First-principles data

When Y3InS6 (R3) is calculated with r²SCAN, the lowest zone-centre optic mode frequency (negative when imaginary) is 82.00 cm⁻¹, the mean electronic dielectric constant ε_∞ is 6.083, the zero-frequency electronic refractive index (directional average) is 2.466 and the birefringence Δn (n_e − n_o) is -0.023.
When Al3PAs2 (P6_3mc) is calculated with r²SCAN, the lowest zone-centre optic mode frequency (negative when imaginary) is 48.73 cm⁻¹, the average lattice thermal conductivity at room temperature is 54.51 W m⁻¹ K⁻¹, the lattice thermal conductivity perpendicular to the c axis at room temperature is 63.00 W m⁻¹ K⁻¹, the c-axis lattice thermal conductivity at room temperature is 37.53 W m⁻¹ K⁻¹ and the lattice thermal conductivity (κ_xx + κ_yy + κ_zz)/3 at room temperature with one isotope per element is 54.51 W m⁻¹ K⁻¹.